When Be3Zn3P4 (space group Pmm2) is calculated with DFT (PBEsol), the shear modulus G is 45 GPa and the elastic modulus is 115 GPa.